Simulation summary

compound, space group, system, measured, functional, remark, result
trigonal MgZn5S4Se2, P3m1, biaxially strained by +2% in the (0001) plane, -, r2SCAN, without LO-TO splitting, highest Γ-point phonon frequency 384 cm-1
tetragonal ordered K0.5Na1.5PtH2, P-4m2, -, -, MGGAC, doubtful, directional harmonic mean hole mass ⟨1/mh*⟩⁻¹ 1.052 mₑ
cubic CaGa2O4, Fd-3m, -, -, BEEF-vdW, -, single-crystal elastic constant C44 73.78 GPa; Voigt-Reuss-Hill Poisson ratio ν_VRH 0.375
cubic TiV4W, F-43m, -, -, PET-OMat-S (machine-learned potential), -, volume 14.5 A^3/atom
tetragonal Na2HgSiS4, I-42m, -, -, MS2, -, conduction-band effective mass 0.27 mₑ
orthorhombic Ge, Cmcm, -, "Ge (diamond type, Fd-3m): highest zone-centre phonon = 301 cm⁻¹ (Raman scattering)", PET-OMAD-S (machine-learned potential), without LO-TO splitting, highest Γ-point phonon frequency 289 cm-1
TaNbCo2Ge2, P-4m2, -, -, r2SCAN, -, largest normal-mode wavenumber at the simulation cell's Brillouin-zone center 317.9 cm-1; excess enthalpy over a mechanical mixture of F-43m NbCoGe and F-43m TaCoGe -0.335 meV atom⁻¹
tetragonal Ti2CuPd5, I4/mmm, -, -, PBEsol+DMFT, -, largest local d moment surviving at long times in the paramagnet 0.521 Bohr magnetons; largest instantaneous d-shell moment m_inst 1.655 Bohr magnetons; quasiparticle mass enhancement 1.406